DFT results

Formula, Space group, Case, Functional, Calculated bandgap energy [eV]
(100)-oriented PdCuGa surface, I4mm, 4.6 Å thick layer, PBEsol, 0.00